Task: estimate the HSE06 result for ZnCd$_4$Se$_4$S (I$\bar{4}$, tetragonal).
Answer: photon energy at which the absorption coefficient reaches 10 μm⁻¹ 3.422 eV, reflectance R at λ = 589 nm 20.23 %, RI at 589 nm 2.601, 589 nm extinction coefficient 0.273, RI at 193 nm 2.645 and 193 nm extinction coefficient 1.786